Computed values

With rev-vdW-DF2//r2SCAN+rVV10, we obtain for the reaction Ru(EtCp)2 → C14H17Ru* + H* (by C-H scission; Ru(EtCp)2 = bis(ethylcyclopentadienyl)ruthenium) at a full inhibitor layer of p-toluidine (bound by toluidine → C7H8N* + ½ H2; 4.0 per nm²), less one molecule per cell, on clean Cu(111) (surface cell area 1.48 nm²) (remark: not checked against measurements; an unconfirmed saddle; the inhibitors move aside, over an unknown barrier) a transition-state level, with the zero of energy at the separated reactants of 0.53 eV, an E_TS − E_IS, with the adsorbed state as initial state (IS) of 1.25 eV and a ΔE_TS = E_TS(with inhibitor) − E_TS(without inhibitor), best site on each surface of 0.19 eV.
Calculations on MoCl5 adsorbed on a full inhibitor layer of diethyl sulfide (bound by Et2S → C2H5S* + C2H5*; 2.2 per nm²) on bare TiN(100) surface (supercell area 1.78 nm², p_gas = 10 Pa) with transition-state theory on optB88-vdW//r2SCAN+rVV10 (remark: not checked against measurements; with estimated vibrations) yield a log₁₀ of the equilibrium fractional surface coverage of the undissociated molecule at 400 °C, reactions excluded of 0.0.
With HSE06-D3(BJ)//r2SCAN+rVV10, we obtain for the reaction CoCp(CO)2 → Co(C5H5)(CO)* + CO (CoCp(CO)2 = dicarbonyl(cyclopentadienyl)cobalt) on amorphous HfO2 surface with an OH density of 6.7 nm⁻² (surface cell area 1.19 nm²) (remark: not checked against measurements; one patch of a glass that a learned potential made; other bonds change too) a reaction energy from the separated reactants to the adsorbed products of -0.08 eV, an overall reaction energy, separated reactants to separated products of 0.19 eV and a byproduct desorption energy, E_des of 0.27 eV.
With transition-state theory on optB88-vdW//r2SCAN+rVV10, we obtain for the reaction Ge-H* + B2H6 → Ge-B2H5* + H2 on Si0.5Ge0.5(100)-(2×1):H (1 H per dimer atom) (supercell area 1.22 nm², p_gas = 10 Pa) (remark: r2SCAN+rVV10 missed its lab check on sticking probabilities; one random arrangement of the alloy; other bonds change too) a log10 of the site-normalized net reaction rate in s⁻¹ at 150 °C, with competing channels neglected of -10.5, a log10 of the site-normalized net reaction rate in s⁻¹ at 250 °C, with competing channels neglected of -8.1, a log10 of the site-normalized net reaction rate in s⁻¹ at 350 °C, with competing channels neglected of -6.5 and a log10 of the site-normalized net reaction rate in s⁻¹ at 450 °C, with competing channels neglected of -5.2.